Calculated properties

| Formula | Space group | Case | Functional | Remark | Net spin moment of the cell [μB] |
|---|---|---|---|---|---|
| triclinic Na4SnO3 | P1, #1 | neutral missing Na atom (site 4 of 4), 32 atoms per supercell | MS2 | doubtful | 0.964 |